First-principles data

At the r2SCAN meta-GGA level, MgRh6B5 [C2/m] shows a Re εr at 633 nm wavelength of 6.8 and an imaginary part of the dielectric constant at a wavelength of 633 nm of 18.